Simulation summary

compound	space group	case	functional	net magnetic moment of the simulation cell (spin only) [μB]	maximum local spin moment [μB]
K2RuBr6	C2/m	neutral H interstitial, 36-atom cell	r²SCAN	7	1.460
potassium lithium zirconium telluride K2Li2ZrTe4	C222	vanadium dopant on a Zr site, 1 in 4	r²SCAN	1	1.270